Relaxed structures from a DFT study of the reaction SiH2I2* → SiH2I* + I* on Si-terminated Mo3Si(110) precovered with 7.4 Br per nm²

They can include metastable forms and reference structures, such as a clean host or a free molecule. Learned potentials proposed many of the starting structures, and made any amorphous part.

A slab (Br10Mo48Si24), relaxed in rev-vdW-DF2 with the first 32 atoms held:
82
Lattice="11.9807 0 0 -3.9936 11.2955 0 0 0 25" pbc="T T F"
Si 5.99 0 6
Si 9.984 1.412 6
Si 1.997 2.824 6
Si 5.99 4.236 6
Si -1.997 5.648 6
Si 1.997 7.06 6
Si 5.99 8.472 6
Si -1.997 9.884 6
Mo 0.499 0.706 6.865
Mo 3.494 0.706 6.865
Mo -0.499 3.53 6.865
Mo 8.486 3.53 6.865
Mo 4.493 6.354 6.865
Mo 7.488 6.354 6.865
Mo 0.499 9.178 6.865
Mo 3.494 9.178 6.865
Mo 7.987 0.706 7.729
Mo 5.99 2.118 7.729
Mo 3.994 3.53 7.729
Mo 1.997 4.942 7.729
Mo 0 6.354 7.729
Mo -1.997 7.766 7.729
Mo 7.987 9.178 7.729
Mo 5.99 10.589 7.729
Mo 1.498 2.118 8.594
Mo 10.483 2.118 8.594
Mo 6.489 4.942 8.594
Mo 9.485 4.942 8.594
Mo 2.496 7.766 8.594
Mo 5.491 7.766 8.594
Mo -1.498 10.589 8.594
Mo 1.498 10.589 8.594
Si 7.985 2.825 9.423
Si -0.011 4.247 9.421
Si 3.99 5.658 9.435
Si 7.98 7.043 9.447
Si -0.009 8.463 9.421
Si 4.002 9.878 9.415
Si 7.974 11.27 9.443
Si 4 1.426 9.455
Mo 9.447 0.6 10.313
Mo 6.521 0.799 10.306
Mo 5.449 3.483 10.342
Mo 2.541 3.601 10.307
Mo 1.421 6.268 10.335
Mo -2.56 9.078 10.306
Mo -1.442 6.467 10.375
Mo 6.56 9.241 10.388
Mo 1.98 0.686 11.106
Mo -0.007 2.099 11.136
Mo 9.977 3.521 11.064
Mo 4.015 7.775 11.1
Mo 1.995 9.179 11.092
Mo -0.012 10.577 11.121
Mo 7.974 4.942 11.151
Mo 5.998 6.364 11.169
Mo 7.552 2.292 12.036
Mo 3.61 5.054 12.038
Mo 4.369 10.423 12.029
Mo 4.416 2 12.114
Mo 0.383 4.698 12.076
Mo 8.388 7.582 12.207
Mo -0.298 8.046 12.209
Mo 7.623 10.787 12.269
Si 2.038 7.064 12.647
Si -2.044 9.845 12.626
Si 5.96 0.089 12.686
Si 9.953 1.392 12.662
Si 2.009 2.838 12.695
Si 9.968 5.593 12.671
Si 5.941 8.472 12.843
Si 5.946 4.199 12.873
Br 8.777 2.201 14.525
Br -0.71 4.851 14.534
Br 2.883 5.946 14.548
Br 3.083 10.457 14.516
Br 3.181 2.023 14.62
Br 8.617 7.36 14.703
Br -0.063 8.33 14.732
Br 7.784 11.012 14.796
Br 6.199 4.502 15.13
Br 5.478 8.248 15.071
